Calculated properties

At the DD-r²SCANH level, CdCoCsH6 in P312, No. 149 (remark: doubtful: the k-points may have missed a band edge, or a crossing of bands) shows a calculated band gap of 4.38 eV.
According to r²SCAN50, K2MnGeF6 in R-3 (spins parallel) has a net magnetic moment of 0.50 μB/atom.
At the WC level, AuPdSb4 in P4/mmm, No. 123 shows a volume of 24.7 Å³/atom.
According to r²SCAN, Ge2MoNb2 in P4/mbm, No. 127 has a formation energy of -0.34 eV/atom.
At the r²SCAN+rVV10 level, ClCoTe in C2/m, No. 12 shows a volume of 21.5 Å³/atom.
According to HISS, Cr2N5Nb2Ta in Imm2, No. 44 (pressure: 5 GPa) has a net magnetic moment of 0.48 μB/atom.
According to SOGGA11, CrGeMn2S6 in R3, No. 146 has a density of states within about 0.2 eV of the Fermi level of 0.466 states/eV per atom, a spin polarisation near the Fermi level of -92.62 % and a largest spin moment on one atom of 2.448 μB.
According to GGA-PBEsol, Cd2SrTe4Y in P2/m, No. 10 (remark: doubtful: the average over energy may be far from the value at the Fermi level itself, and can even change the other way) has a density of states within about 0.4 eV of the Fermi level of 0.390 states/eV per atom.
According to HSE, silver aluminium selenide (AgAlSe2) in P-4m2, No. 115 ((001) biaxial strain, ε = -1.5%) has a lattice constant a of 3.887 Å, a lattice constant c of 6.461 Å, a density of 4.982 g/cm³, a mean distance to the nearest neighbour of 2.467 Å, a shortest distance from Al to its first shell of neighbours of 2.403 Å and a longest distance from Al to its first shell of neighbours of 2.403 Å. In the lab, unstrained AgAlSe2 (chalcopyrite, I-42d) shows a density of 5.07 g/cm³ (X-ray).
According to r²SCAN, CaO6Y2Zr in R3, No. 146 (+4.5% shear, axes [0001] and [11-20]) (remark: doubtful) has a hole mass (harmonic mean over directions) of 2.881 m_e.
According to GGA-PBEsol, HfO6PtSr2 in C2/m, No. 12 (pressure: 5 GPa) (remark: doubtful) has a mean electron effective mass of 0.48 m_e.
According to vdW-DF2, ZrTiGe in P-62m (at 15 GPa) has a calculated band gap of 0.00 eV.